Computed values

Within r²SCAN+rVV10 and r²SCAN, AgBi5S8 (space group F-43m) (remark: signs depend on the cell's orientation) is found to have an e14 coefficient of 0.09 C m⁻².

V3O4F2 (space group Pmn21) was studied in r²SCAN+U, where its ΔEf equals -2.71 eV atom⁻¹.

hexagonal Ni3N was studied in r2SCAN, where its ΔEf equals 0.03 eV atom⁻¹.

Ba2AgO2F (space group R-3m) was studied in r2SCAN, where its wavenumber ν̃ of the most intense IR line equals 303 cm⁻¹, its intensity of the strongest IR band equals 1073 km/mol, its total IR intensity equals 2260 km/mol and its highest polar longitudinal optical phonon frequency equals 585 cm⁻¹.

Within r²SCAN+U and HSE06, MgSc2MoO6 (space group P1) (remark: signs depend on the cell's orientation) is found to have a piezoelectric strain constant d21 of -0.4 pC/N, a piezoelectric strain constant d22 of 1.0 pC/N, a piezoelectric strain constant d23 of 0.4 pC/N, a piezoelectric strain constant d24 of 0.1 pC/N, a piezoelectric strain constant d25 of 0.0 pC/N and a piezoelectric strain constant d26 of 2.0 pC/N.

Within r2SCAN, BiMgRuO6 (space group P-31c) (at 300 K) is found to have a median speed of heat-carrying phonons along the lowest-κ direction of 1.6 km/s and a median τph (heat carriers, lowest-κ direction) of 8.3 ps.

The Sn 3d XPS peak of Pt2Sn3 (space group P63/mmc) (reference: white tin, in space group 141) was studied in r2SCAN, where its binding energy with respect to EF equals 485.27 eV, its chemical shift of the core level equals 0.37 eV, its initial-state contribution to the binding energy shift equals 0.18 eV and its core-level shift due to final-state effects equals 0.19 eV.

Within r2SCAN, Cu2CdSiS4 (space group I-42m) (remark: signs depend on the cell's orientation) is found to have an electronic term of the EO tensor element r41 of 0.37 pm/V and an electronic term of the EO tensor element r63 of 0.37 pm/V.